First-principles data

| compound | system | functional | remark | ¹⁷O quadrupolar coupling constant C_Q [MHz] |
|---|---|---|---|---|
| a-InGaZnO₄ obtained at a quenching rate of 3 K ps⁻¹ | O atom (bonded to 1 In and 3 Zn at 1.97 to 2.17 Å), quenched structure 7, no defects | HSE06 on r²SCAN geometries | such values missed their lab check; a learned potential made the glass | -2.65 |